We ran DFT (r2SCAN) on Ba3SrZn2P2Sb2 (space group Pm) (remark: doubtful: two programs disagree under PBEsol) and found that its average electron effective mass is 0.58 mₑ.

When MgAl2ZrO6 (space group P-3m1) is calculated with DFT (r2SCAN) (remark: doubtful), the average electron effective mass is 5.21 mₑ.